PET-MAD-S 1.6 (machine-learned potential) run on BaGeO3 [R-3], +0.5% biaxial strain in the (11-20) plane finished: average volume per atom = 14.2 Å3/atom
DFT-r2SCAN run on SrZn5 [P6/mmm], on the lattice of SrPt5 finished: average nearest-neighbor distance = 2.764 angstrom, mean first-shell distance ⟨R⟩ for the Zn site = 2.700 angstrom